Simulation summary

AlH adsorbed on the Pt (111) facet was studied in rev-vdW-DF2 (remark: this method missed its lab check), where its formation energy relative to Al(s) and H2(g) equals -2.06 eV. Zr(CH3NCH2)(N(CH3)2) adsorbed on Si-terminated ZrSi2(021) (axes c < a < b) was studied in rev-vdW-DF2 (remark: this method missed its lab check), where its ΔE_form (ref. Zr(s), CH4(g), NH3(g), H2(g)) equals 1.19 eV. CH3C(C)CH2 adsorbed on Ru(10-11) was studied in optB88-vdW//rev-vdW-DF2 (remark: the same calculation in rev-vdW-DF2 missed its lab check), where its energy of formation from CH4(g) and H2(g) equals 2.41 eV. Within r2SCAN+rVV10//rev-vdW-DF2, adsorbed CH3NC on the Si termination of C49-TiSi2(021) (indexed with a < c < b) (remark: the same calculation in rev-vdW-DF2 missed its lab check) is found to have a ΔEf (vs. CH4(g), NH3(g), H2(g)) of 2.79 eV. SiF adsorbed on the Mo (321) facet was studied in r2SCAN+rVV10//rev-vdW-DF2 (remark: the same calculation in rev-vdW-DF2 missed its lab check), where its ΔEf (vs. HF(g), SiH4(g), H2(g)) equals -3.18 eV. Within RPBE//rev-vdW-DF2, Cu(CH3N(CH3)CH2C(CH3)O)(dmap) adsorbed on Cu(111) (dmap: 1-dimethylamino-2-propoxide) (remark: the same calculation in rev-vdW-DF2 missed its lab check) is found to have a formation energy referenced to solid Cu and gas-phase CH4, H2O, NH3 and H2 of 13.14 eV. one added water molecule (whole or as two hydroxyls) in amorphous In-Ga oxide (In:Ga = 2:1) (at a site beside a void where it rests at charge 0 as two hydroxyls, with O bonded to Ga at 1.91 Å, In at 2.25 Å, and O bonded to In at 2.09 Å, In at 2.13 Å, Fermi level at the conduction band minimum, against water vapour) was studied in HSE06 (relaxed in HSE06) (remark: a learned potential made the glass; not checked against measurements, and a related check on crystals missed; without dispersion; one site in one model), where its defect formation energy, q = 0 equals -0.94 eV. Within HISS, interstitial O in amorphous In-Ga-Zn oxide (In:Ga:Zn = 5:1:6) (at a site where it rests at charge 0 as a peroxide ion, with O bonded to Ga at 1.88 Å, Zn at 1.98 Å, and O bonded to Zn at 1.98 Å, Zn at 2.01 Å, Fermi level at the conduction band minimum, against ½O2) (remark: a learned potential made the glass; not checked against measurements, and a related check on crystals missed; one site in one model) is found to have a defect formation energy, q = 0 of 0.48 eV. Within optB88-vdW//rev-vdW-DF2, CHCHC adsorbed on the Rh(111) surface precovered with 3.0 × 10^14 I atoms/cm² (1.01 nm² surface supercell) (remark: the same calculation in rev-vdW-DF2 missed its lab check on clean surfaces) is found to have an energy of formation from CH4(g) and H2(g) of 3.35 eV and a ΔE_ads relative to the clean surface (positive = weaker adsorption) of 0.13 eV. CH2C(CH2)C(CH2)CH2 adsorbed on Al-terminated RuAl(100) was studied in optB88-vdW//rev-vdW-DF2 (remark: the same calculation in rev-vdW-DF2 missed its lab check), where its energy of formation from CH4(g) and H2(g) equals 4.17 eV. Within r2SCAN+rVV10//rev-vdW-DF2, the adsorbed Ta(NH3)I2 species on the N-terminated (10-11) facet of ε-phase TaN (remark: the same calculation in rev-vdW-DF2 missed its lab check; some starts fell apart, so it may be short-lived) is found to have a ΔE_form (ref. Ta(s), HI(g), NH3(g), H2(g)) of -5.72 eV. Within DFT-HSE06, substitutional hydrogen on an oxygen site, H_O, in amorphous indium gallium zinc oxide (In:Ga:Zn = 4:1:1) (mean over 3 sites with 2 In + 1 Ga + 1 Zn around the site, Fermi level at the conduction band minimum, against ½O2 and ½H2) (remark: a learned potential made the glass; not checked against measurements; some of its traps are shallow in r2SCAN, and may ionise in a larger cell) is found to have a defect formation energy, q = -1 of 4.75 eV. CHCHCH adsorbed on Si-terminated CoSi2(111) was studied in r2SCAN+rVV10//rev-vdW-DF2 (remark: the same calculation in rev-vdW-DF2 missed its lab check), where its energy of formation from CH4(g) and H2(g) equals 3.42 eV. Within rev-vdW-DF2, Ir(211) with adsorbed cyclo-CCCH2CH2CCH(O)CH2CH2 (remark: this method missed its lab check) is found to have a ΔEf (vs. H2O(g), CH4(g), H2(g)) of 6.64 eV. interstitial oxygen in amorphous indium zinc oxide (In:Zn = 1:3) (at a site where it rests at charge 0 as a peroxide ion, with O bonded to Zn at 1.95 Å, In at 2.21 Å, and O bonded to Zn at 1.95 Å, Zn at 2.06 Å, Fermi level at the conduction band minimum, against ½O2) was studied in DFT-r2SCAN (remark: a learned potential made the glass; not checked against measurements, and a related check on crystals missed; one site in one model), where its defect formation energy, q = 0 equals 0.40 eV. SiHOC(CH3)(CHC(CH3)(O)) adsorbed on Si-terminated MnP-type RhSi(011) (axes b < a < c) was studied in RPBE//rev-vdW-DF2 (remark: the same calculation in rev-vdW-DF2 missed its lab check), where its formation energy relative to CH4(g), H2O(g), SiH4(g) and H2(g) equals 4.65 eV.